| Crystal | System | Method | Remark | Result |
|---|---|---|---|---|
| amorphous SiO2 with 4.1 OH/nm² | band of the torsion of OH bonded to Si (one mode per cell) at the reacting site before the step O-H* + SiMe3(OEt) → O-SiMe2(OEt)* + CH4, computational cell 1.5 nm² in area | DFT (PBEsol) | such values missed their lab check in r2SCAN+rVV10; one small patch, and a learned potential made the glass; less sure, as it couples to atoms that were held | harmonic normal-mode frequency 566 cm⁻¹ |
| bare molybdenum (110) substrate | band of the rock of CH3 bonded to three Mo (the higher in wavenumber of 2 such; one mode per cell) at the reacting site after the step NMe2* → NMe* + CH3* (earlier: NMe2 is adsorbed alone), computational cell 1.1 nm² in area | DFT (PBEsol) | such values missed their lab check in r2SCAN+rVV10; the product may have lower forms | harmonic normal-mode frequency 570 cm⁻¹ |
| Ru(0001), with a quarter layer of O in hcp hollows (2×2) | band of the skeletal bend at C bonded to three C, Pt and Ru (mixed with the rock of CH2 bonded to C and Ru; Pt-C stretch of CH3 bonded to Pt; the 2nd highest in wavenumber of 4 such; one mode per cell) at the reacting site after the step Pt(MeCp)Me3 → C9H15Pt* + H* (Pt(MeCp)Me3 dissociates at a C-H bond of the ring's methyl), 1.0 nm² cell | rev-vdW-DF2 | such values missed their lab check in r2SCAN+rVV10; the product may have lower forms | harmonic normal-mode frequency 558 cm⁻¹ |
| OH-terminated 4H-SiC(0001) (one OH per surface Si atom) | band of the C-H stretch of CH3 bonded to N (one mode per cell) at the reacting site after the step O-H* + Hf(NMe2)4 → O-Hf(NMe2)3* + HNMe2, computational cell 1.0 nm² in area | r2SCAN+rVV10 | an idealized termination; the product may have lower forms | harmonic normal-mode frequency 3149 cm⁻¹; anharmonicity-corrected wavenumber (Morse model) 3026 cm⁻¹; harmonic wavenumber after deuteration (H → D) 2323 cm⁻¹ |